crystal	case	functional	remark	net GPC (Rh, 100 °C) [atoms/nm²]	net GPC (Rh, 200 °C) [atoms/nm²]
Rh(acac)3-based thermal ALD of rhodium on rhodium (211) with Al(CH$_3$)$_3$ as the reactant gas	doses: 10 Pa for 2 s then 100 Pa for 10 s, with 5 s purges, acac: acetylacetonate	a mean-field microkinetic model on RPBE//rev-vdW-DF2 (worse than guessing on published processes)	this model missed its lab check; every site acts as a step edge in the model; the model has no sink for the precursor's carbon, so any that stays limits growth; saturation is unsure, as dense layers rebuild the surface; no growth of Rh, with solid C favoured; that may be false, as this functional puts deposition too far uphill	0.00	0.00